When ZrTiNbN3 [Imm2] (-0.8% biaxial strain in the (001) plane) is calculated with GGA-PBE, the distance from N to its farthest first-shell neighbor is 2.288 Å and the strain along the (001) plane normal is 0.642 %.
We ran MACE-MPA-0 (machine-learned potential) on Pd$_3$AgCu$_2$Sn$_2$ [#6] (under biaxial strain of -0.8% in the (001) plane) and found that its ΔE vs. the undeformed cell is 0.804 meV atom⁻¹ and its ⟨σ$_∥$⟩ (tension positive) is -0.972 GPa.